Calculated properties

At the PBE0 level, RbAsO₂ (space group No. 57) shows a calculated widest DOS gap near the Fermi level E_F of 5.901 eV and a calculated E_LUMO − E_HOMO of 5.901 eV.
At the r2SCAN meta-GGA level, Sr₃Pd₄Bi₂Sb₂ (space group No. 164) shows a lattice parameter a of 4.793 Å and a cell length c of 14.22 Å.